First-principles data

Ca3Zn in Pm-3m / PET-OMat-S (machine-learned potential) (remark: without LO-TO splitting) / highest Γ-point phonon frequency 216 cm^-1
Sc₂IrCu intermetallic in Fm3̄m, no. 225 / PET-OMAD-S (machine-learned potential) (remark: without LO-TO splitting) / highest Γ-point phonon frequency 270 cm^-1